DFT (PBEsol) predicts that CoTi (space group No. 221) (remark: doubtful) has a magnetic moment per atom of 0.37 μ_B/atom.
DFT (PBE) predicts that neutral V(Ti) in TiIrO₄ (space group No. 65) (simulation box of 24 atoms) has a mean radial displacement of the defect's first coordination shell (positive outward) of 0.161 angstrom and a largest displacement of a host atom of 0.205 angstrom.